First-principles data

formula; space group; case; theory; remark; result
A15 Nb₃Pt; Pm-3n; substitutional Ni impurity at the Pt site, doped with 12.5% nickel; r2SCAN+rVV10+SOC; doubtful: the average over energy may be far from the value at the Fermi level itself, and can even change the other way; electronic DOS in a window of about ±0.4 eV centered on the Fermi energy 1.030 states/eV per atom
HfV₂B₆; P6/mmm; -; mBEEF; -; computed band gap 0.0 eV
Mo₁₂IrNiAl₂; Pmm2; neutral N interstitial, 32-atom cell, chemical potentials of the pure elements; HSE06; doubtful: it includes the strain energy of another functional's geometry; formation energy 0.5 eV
Mg₃Sc₄Cu (1 1 0); P4/mmm; thickness t = 4.6 Å; HSE06; -; electronic DOS in a window of about ±0.2 eV centered on the Fermi energy 0.606 states/eV per atom
Heusler Rh₂NiSn (1 1 0); -; thickness t = 6.5 Å; r2SCAN; -; "electronic DOS in a window of about ±0.2 eV centered on the Fermi energy 0.640 states/eV per atom; spin polarization near the Fermi level -49.40 %; highest spin magnetic moment among all atomic sites 1.047 μB"
In₇P₆As; R3m; -; SOGGA; -; formation energy -0.2 eV atom⁻¹
Pd7In; I4/mmm; -; SG4; -; electronic DOS in a window of about ±0.2 eV centered on the Fermi energy 1.315 states/eV per atom
CaSn₂S₅; Pmmn; sheet, 3-layer-thick film; r2SCAN+rVV10; -; harmonic mean of the directional hole effective masses 0.719 m0
Cd₄SnSe₅; C2/m; -; r2SCAN; -; "lattice parameter a 7.049 Å; unit cell dimension b 4.067 Å; cell parameter along the c axis 16.75 Å"
HgBi₂ (10-11); P-3m1; thickness t = 9.4 Å; r2SCAN+D4; -; workfunction 4.0 eV
Sc₃Zn₄Si₂; P-62m; -; r2SCAN+D3(BJ)-ATM; -; electronic DOS in a window of about ±0.2 eV centered on the Fermi energy 0.335 states/eV per atom
VPO₅; -; neutral vacancy on the vanadium sublattice in a sheet, calculated in a cell of 28 atoms; LDA; -; "cell spin magnetic moment 1 μB; highest spin magnetic moment among all atomic sites 0.414 μB"
Zn₈S₄Se₃Te; Pmm2; neutral vacancy on the Zn sublattice (site 4 of 5), calculated in a cell of 32 atoms; LDA; doubtful; "cell spin magnetic moment 0.400 μB; highest spin magnetic moment among all atomic sites 0.137 μB"
Mg₈LaAg₄; I4/mmm; -; r2SCAN; -; "lattice parameter a 9.907 Å; cell parameter along the c axis 5.606 Å"
BaNiO2; Cmcm; (100) surface, 11.3 Å film; r2SCAN; -; ionisation energy 2.9 eV
BeHgS2; Pmn21; (010) surface, 7.6 Å film; PBEsol; -; ionisation energy 5.5 eV
CuInSn (1 1 0); F-43m; thickness t = 17.8 Å; HISS; doubtful; electronic DOS in a window of about ±0.2 eV centered on the Fermi energy 0.257 states/eV per atom
double perovskite Sr₂FeReO₆ (1 0 0); I4/m; thickness t = 5.5 Å; BLYP; -; highest spin magnetic moment among all atomic sites 3.165 μB
Ta₂Nb (1 0 0); I4/mmm; thickness t = 6.6 Å; r2SCAN; -; surface formation energy 2.8 J/m²
RbAuI₄O₁₂; P1; neutral Au self-interstitial, 36-atom cell, chemical potentials of the pure elements; HSE06; -; formation energy 1.1 eV
CdHgS2; P3m1; (11-20) surface, 10.4 Å film; PBEsol; -; ionisation energy 5.7 eV
WN₂ (11-20); P6₄22; thickness t = 6.8 Å; HISS+SOC; -; ionisation energy 5.7 eV
Sr₃Al₂As₄; C2/m; -; PET-OMat-S (machine-learned potential); -; Debye temperature Θ_D from the average sound velocity 223.7 K
TiMo₂SiC₄ (11-20); P3m1; thickness t = 8.3 Å; r2SCAN; -; surface formation energy 1.9 J/m²
NaAlSe₂ (0 0 1); C2/m; thickness t = 11.3 Å; HSE06; -; "mean NN distance 2.457 Å; extent of the slab's atomic coordinates along the surface normal 10.20 Å; separation of the closest pair of atoms 2.219 Å"
Fe₂CoNi₄; R3m; -; PBEsol; -; formation energy 0.0 eV atom⁻¹
Ta₂BSe₂; R-3m; sheet, 1-layer slab; r2SCAN+D3(BJ); -; cleavage energy 0.5 J/m²
NbIr₅; P2/m; -; BEEF-vdW; -; electronic DOS in a window of about ±0.4 eV centered on the Fermi energy 0.727 states/eV per atom
MnWO₄; Cmcm; neutral Mn self-interstitial, 36-atom cell, chemical potentials of the pure elements; r2SCAN; "not the ground state; doubtful: two programs disagree under PBEsol"; formation energy 1.9 eV
NiAl₂O₄; I4₁/amd; -; LDA; -; "electronic DOS in a window of about ±0.4 eV centered on the Fermi energy 0.451 states/eV per atom; spin polarization near the Fermi level -99.65 %; highest spin magnetic moment among all atomic sites 1.584 μB"
NbRhCoGa; F-43m; (110) surface, 4.3 Å film; r2SCAN; -; magnetic moment 0.0 μB per atom
Ca2Pt3PdSi4; C222; neutral Pt interstitial, 30-atom cell; r2SCAN; -; electronic DOS in a window of about ±0.4 eV centered on the Fermi energy 0.386 states/eV per atom